DFT results

Cd3O5Si (P4/nmm)
functional: r2SCAN+rVV10
density: 6.42 g/cm³
energy above competing phases: 4 meV/atom
cohesive energy: 4.50 eV/atom